Simulation summary

| Compound | Symmetry | Case | Method | Remark | Result |
|---|---|---|---|---|---|
| In4PAsSb2 | P3m1 | - | r²SCAN | - | volume 31.1 Å³ per atom |
| V6CrGe | Pm-3 | neutral V-on-Cr antisite, 32-atom cell, from the pure elements | r2SCAN+rVV10 | - | defect formation energy -0.20 eV |
| HfFe4Pt | F-43m | V substituting for Hf, 1 in 4 | r²SCAN | doubtful | density of states within about 0.4 eV of the Fermi level 0.701 states/eV per atom; spin polarisation near the Fermi level -54.74 %; net spin moment of the cell 37.19 μB; largest spin moment on one atom 2.604 μB |
| Zr2Al3 (110) | P4/m | 14.0 Å film | HSE12s | - | work function 3.59 eV |